Computed values

r2SCAN gives GaGeO$_{3}$ [P-31m] an electron effective mass in the lightest direction of 0.24 m0, an electron effective mass in the heaviest direction of 0.34 m0, an energy separation to the next conduction band at the CBM of 3.28 eV, a minimum energy separation to the next conduction band for states near the CBM of 3.14 eV, an absolute CBM offset between spin channels of 0.00 eV and an effective hole mass m$_{h}$* along the direction of smallest mass of 0.46 m0.
r2SCAN+U gives NiSiO$_{3}$ (nickel metasilicate) [C2/c] (remark: or more) an electron effective mass in the lightest direction of 50.00 m0, an electron effective mass in the heaviest direction of 50 m0 and a m$_{h}$* along the heaviest direction of 50 m0.
r2SCAN+rVV10 predicts that AgBaTeF [P4/nmm] has an electron effective mass in the lightest direction of 0.30 m0, an electron effective mass in the heaviest direction of 0.39 m0, an energy separation to the next conduction band at the CBM of 0.23 eV, a minimum energy separation to the next conduction band for states near the CBM of 0.16 eV, an absolute CBM offset between spin channels of 0.00 eV and an effective hole mass m$_{h}$* along the direction of smallest mass of 0.47 m0.
r2SCAN gives Ca12Bi7Ge12SbO48 [R-3] an electron effective mass in the lightest direction of 1.26 m0, an electron effective mass in the heaviest direction of 1.36 m0, an energy separation to the next conduction band at the CBM of 0.09 eV, a minimum energy separation to the next conduction band for states near the CBM of 0.03 eV, an absolute CBM offset between spin channels of 0.00 eV and an effective hole mass m$_{h}$* along the direction of smallest mass of 2.48 m0.
a calculation of effective masses (r2SCAN on HSE06's structure, without spin-orbit coupling) predicts that chalcopyrite CuBSe$_{2}$ has an electron effective mass in the lightest direction of 0.37 m0, an electron effective mass in the heaviest direction of 0.65 m0, a m*$_{DOS}$,e of 0.44 m0, an energy separation to the next conduction band at the CBM of 0.64 eV, a minimum energy separation to the next conduction band for states near the CBM of 0.64 eV and an absolute CBM offset between spin channels of 0.00 eV.
a calculation of effective masses (r2SCAN on HSE06's structure, without spin-orbit coupling) gives zinc-blende BeSe [F-43m] an electron effective mass in the lightest direction of 0.35 m0, an electron effective mass in the heaviest direction of 0.35 m0, a m*$_{DOS}$,e of 0.82 m0, an energy separation to the next conduction band at the CBM of 1.56 eV, a minimum energy separation to the next conduction band for states near the CBM of 1.55 eV and an absolute CBM offset between spin channels of 0.00 eV.